First-principles data

At the transition-state theory on rev-vdW-DF2//r2SCAN+rVV10 level, (dimethylamino)dimethyl(3,3,3-trifluoropropyl)silane adsorbed on amorphous HfO2 with 6.7 OH per nm² (1.19 nm² cell, gas at 10 Pa) (remark: not checked against measurements; one patch of a glass that a learned potential made) shows a lg θeq for molecular adsorption at 250 °C, with no reactions considered of -7.2.

According to transition-state theory on optB88-vdW//r2SCAN+rVV10, RuO4 adsorbed on bare Cu(100) surface (lateral cell area 1.01 nm², under 10 Pa of gas) (remark: not checked against measurements) has a lg θeq for molecular adsorption at 250 °C, with no reactions considered of 0.0.

According to transition-state theory on r2SCAN+rVV10, GaCl3 adsorbed on a full inhibitor layer of (dimethylamino)trimethylsilane (bound by SiMe3(NMe2) + H* → SiC3H9* + C2H7N; 2.8 per nm²) on amorphous SiO2 with 4.1 OH per nm² (1.45 nm² cell, gas at 10 Pa) (remark: not checked against measurements; one patch of a glass that a learned potential made; the slab has a lower form; with estimated vibrations) has a lg θeq for molecular adsorption at 250 °C, with no reactions considered of -7.1.

At the transition-state theory on rev-vdW-DF2//r2SCAN+rVV10 level, HfCl4 adsorbed on a full inhibitor layer of 1-octanethiol (bound by OctSH → C8H17S* + ½ H2; 5.7 per nm²), less one molecule per cell, on bare Ru(0001) surface (lateral cell area 1.57 nm², under 10 Pa of gas) (remark: not checked against measurements; it binds more strongly between the inhibitors; rates may be too high at low temperature; the reference layer relaxed to a lower form; with estimated vibrations) shows a lg θeq for molecular adsorption at 250 °C, with no reactions considered of -10.5.